Simulation summary

compound  symmetry  functional  quadrupole coupling size (V) [MHz]  highest NQR line (V) [MHz]
Cr2VO5  I41/amd  r²SCAN+U  13.2  2.83